DFT results

ordered Ta0.4Nb0.6P (space group Immm) by DFT-PBEsol => calculated electronic band gap 0.0 eV
NbTaLi2O6 (space group R-3), -1% uniaxial deformation along [1-100] by DFT-PBEsol => length of lattice vector a 5.129 angstrom, c-axis length 13.77 angstrom, volumetric mass density 6.060 g/cm³, mean NN distance 1.975 angstrom, min. Ta–1NN distance 1.981 angstrom, maximum first-shell Ta–neighbour separation r_max 1.985 angstrom